According to PBEsol, a neutral P vacancy (next to 1 Nb and 5 Ta) in Ta3NbP4 (Imm2) (32-atom cell, from the pure elements) has a formation enthalpy of 4.48 eV. According to r2SCAN+SOC, the neutral point defect Va$_\text{Ga}$ in AlGaBa (P4/nmm) (24 atoms per supercell, pure elements as reference) (remark: doubtful) has a formation enthalpy of 2.29 eV. At the HSE06 level, the neutral point defect Se$_\text{Te}$ (site 1 of 3) in SnGe$_3$SeTe$_3$ (Pm) (32 atoms per supercell, pure elements as reference) (remark: doubtful: it includes the strain energy of another functional's geometry) shows a formation enthalpy of -0.11 eV. At the HSE06 level, a neutral Ir vacancy in Ti3Ir (Immm) (36-atom cell, Ti-rich) (remark: doubtful: it includes the strain energy of another functional's geometry) shows a formation enthalpy of 1.52 eV. At the r2SCAN-L level, the neutral point defect He$_\text{i}$ in HfAgKF$_6$ (P312) (27 atoms per supercell, pure elements as reference) (remark: doubtful: it includes the strain energy of another functional's geometry) shows a formation enthalpy of 0.03 eV. At the PBEsol level, the neutral point defect Al$_\text{Fe}$ in Al$_8$Fe$_4$Lu (I4/mmm) (26 atoms per supercell, pure elements as reference) shows a formation enthalpy of 0.73 eV. According to SevenNet-0 (machine-learned potential), the neutral point defect Fe$_\text{Al}$ in Al$_2$FeZr$_6$ (P$\bar{6}$2m) (27 atoms per supercell, pure elements as reference) has a formation enthalpy of 0.77 eV. According to PBEsol, the neutral point defect Al$_\text{Y}$ (next to 2 Al and 5 Ga) in ordered YGa$_{0.75}$Al$_{0.25}$ (Pmm2) (32 atoms per supercell, pure elements as reference) has a formation enthalpy of 1.64 eV. According to r2SCAN, the neutral point defect Y$_\text{i}$ in B1 yttrium monoselenide (32-site supercell, μ_Se at the Se-rich limit) has a formation enthalpy of 9.97 eV. At the PET-OMat-S (machine-learned potential) level, the neutral point defect N$_\text{P}$ (next to 4 Al) in Al$_2$In$_2$NP$_3$ (P3m1) (32 atoms per supercell, pure elements as reference) shows a formation enthalpy of 0.20 eV. According to PBEsol, the neutral point defect Va$_\text{Sb}$ (site 2 of 3) in CuRh$_3$Ca$_2$Sb$_4$ (P$\bar{4}$m2) (30 atoms per supercell, pure elements as reference) has a formation enthalpy of 1.87 eV. According to r2SCAN, the neutral point defect Va$_\text{La}$ in NiPdLa$_4$ (P4/mcc) (24 atoms per supercell, pure elements as reference) (remark: doubtful: it includes the strain energy of another functional's geometry) has a formation enthalpy of 0.94 eV. At the HSE06 level, the neutral point defect Va$_\text{Ga}$ (site 1 of 6) in Ga$_6$InP$_2$As$_5$ (Cm) (28 atoms per supercell, pure elements as reference) (remark: doubtful: it includes the strain energy of another functional's geometry) shows a formation enthalpy of 4.43 eV. At the BEEF-vdW level, the neutral point defect Rh$_\text{Zn}$ (next to 4 Cu, 2 Rh and 6 Zn) in Zn$_5$Cu$_2$Rh (C2/m) (32 atoms per supercell, pure elements as reference) (remark: doubtful: it includes the strain energy of another functional's geometry) shows a formation enthalpy of -0.03 eV. At the LDA level, the neutral point defect Va$_\text{La}$ in CuPt$_4$La$_2$Si$_3$ (C222) (40 atoms per supercell, pure elements as reference) (remark: doubtful: it includes the strain energy of another functional's geometry) shows a formation enthalpy of 5.01 eV. According to r2SCAN, a neutral Pt-on-Al antisite (site 1 of 3) in Sr2Pt3PdAl4 (P-4m2) (30-atom cell, from the pure elements) has a formation enthalpy of 0.77 eV. According to r2SCAN+rVV10, the neutral point defect Va$_\text{B}$ in AlBaBO$_3$F$_2$ (P6$_3$/m) (48 atoms per supercell, pure elements as reference) has a formation enthalpy of 12.04 eV. According to r2SCAN, the neutral point defect B$_\text{i}$ in Au$_2$CuTe$_4$ (C2/m) (28 atoms per supercell, pure elements as reference) (remark: doubtful: it includes the strain energy of another functional's geometry) has a formation enthalpy of 2.40 eV. According to PBEsol, the neutral point defect Va$_\text{Bi}$ in BiNa$_2$SbTe$_4$ (P2/m) (32 atoms per supercell, pure elements as reference) has a formation enthalpy of 3.16 eV. According to optB88-vdW, a neutral H interstitial in YSc2InN (P4/mmm) (30-atom cell, from the pure elements) (remark: doubtful: it includes the strain energy of another functional's geometry) has a formation enthalpy of 0.01 eV. At the PET-OMat-S (machine-learned potential) level, the neutral point defect S$_\text{i}$ in Pt$_4$S$_2$Se$_3$Te$_3$ (P1) (24 atoms per supercell, pure elements as reference) (remark: doubtful: it includes the strain energy of another functional's geometry) shows a formation enthalpy of 1.70 eV. According to PET-OMat-S (machine-learned potential), the neutral point defect Va$_\text{Cr}$ (site 2 of 3) in CoCrNb (Amm2) (36 atoms per supercell, pure elements as reference) has a formation enthalpy of 1.58 eV. According to r2SCAN+SOC, the neutral point defect Sc$_\text{Pt}$ in CuAgPt$_2$Sc$_4$ (R$\bar{3}$m) (32 atoms per supercell, pure elements as reference) (remark: doubtful: it includes the strain energy of another functional's geometry) has a formation enthalpy of 3.62 eV. According to SevenNet-0 (machine-learned potential), the neutral point defect O$_\text{i}$ in BaHSI (P6$_3$mc) (32 atoms per supercell, pure elements as reference) has a formation enthalpy of -0.97 eV. At the PBEsol level, a neutral Pd vacancy in PdAg2F5 (P-1) (32-atom cell, from the pure elements) shows a formation enthalpy of 1.56 eV. According to BEEF-vdW, a neutral Zn vacancy (13-fold site) in HfPdZn4 (P4/mmm) (24-atom cell, from the pure elements) (remark: doubtful: it includes the strain energy of another functional's geometry) has a formation enthalpy of 1.03 eV. At the SevenNet-0 (machine-learned potential) level, the neutral point defect Na$_\text{In}$ (site 1 of 2) in BiIn$_2$NaI$_6$ (R3) (30 atoms per supercell, pure elements as reference) shows a formation enthalpy of -1.48 eV. According to HSE06, the neutral point defect Va$_\text{Se}$ (3-fold site) in VYOSe$_2$ (C2/m) (30 atoms per supercell, pure elements as reference) (remark: doubtful: it includes the strain energy of another functional's geometry) has a formation enthalpy of 3.72 eV. According to SevenNet-0 (machine-learned potential), a neutral In-on-Ga antisite (site 2 of 4) in In2Ga2P3As (Pm) (32-atom cell, from the pure elements) has a formation enthalpy of 0.39 eV. According to AM05, a neutral V vacancy (site 4 of 5) in V11Mo (Immm) (24-atom cell, Mo-rich) (remark: doubtful: it includes the strain energy of another functional's geometry) has a formation enthalpy of 3.23 eV. At the LDA level, a neutral Ti-on-Zr antisite in Sr2ZrTiO6 (C2/m) (40-atom cell, from the pure elements) (remark: doubtful: it includes the strain energy of another functional's geometry) shows a formation enthalpy of 1.15 eV. At the HSE06+D3(BJ) level, the neutral point defect Va$_\text{S}$ (site 1 of 2) in TeS (P2$_1$2$_1$2$_1$) (32-site supercell, μ_S at the S-rich limit) (remark: doubtful: it includes the strain energy of another functional's geometry) shows a formation enthalpy of 0.74 eV.